Computed values

A neutral Ag antisite on the Sb site (Ag_Sb) in AgSbTe₂ (space group R3̄m) (28-atom cell, chemical potentials of the pure elements) was studied in LDA (remark: doubtful: it includes the strain energy of another functional's geometry), where its formation energy equals 0.65 eV.
Within PET-MAD-S 1.6 (machine-learned potential), a neutral W antisite on the Mo site (W_Mo) in WMoSe₂Te₂ (space group P6̄m2) (24-atom cell, chemical potentials of the pure elements) (remark: doubtful: it includes the strain energy of another functional's geometry) is found to have a formation energy of 0.71 eV.
A neutral H interstitial defect (Hᵢ) in L10 PdZn (Zn-rich case, periodic cell with 32 atoms) was studied in PET-MAD-S 1.6 (machine-learned potential), where its formation energy equals 0.83 eV.
Within SCAN, a neutral Sn vacancy defect (Vac_Sn) (site 3 of 3) in hafnium tin oxide HfSn₃O₈ (space group Pmmm) (24-atom cell, chemical potentials of the pure elements) (remark: doubtful: it includes the strain energy of another functional's geometry) is found to have a formation energy of 13.09 eV.
A neutral Na vacancy defect (Vac_Na) (6-fold site) in sodium sulfide NaS₂ (space group I4̄2d) (Na-rich case, periodic cell with 24 atoms) was studied in PBEsol+D3(BJ) (remark: doubtful: it includes the strain energy of another functional's geometry), where its formation energy equals 3.07 eV.
A neutral Al-on-Cu antisite in PtCuAl3 (space group P3m1) (30-atom cell, from the pure elements) was studied in LDA (remark: doubtful: it includes the strain energy of another functional's geometry), where its formation energy equals 1.08 eV.
Within revPBE, a neutral Sn antisite on the Ge site (Sn_Ge) in ordered Sn₀.₅Ge₀.₅ (space group R3̄m) (Sn-rich case, periodic cell with 28 atoms) (remark: doubtful: it includes the strain energy of another functional's geometry) is found to have a formation energy of 0.31 eV.
Within MACE-MPA-0 (machine-learned potential), a neutral Si interstitial in α-ThSi2-type LaSi2 (space group I41/amd) (30-atom cell, La-rich) is found to have a formation energy of 4.29 eV.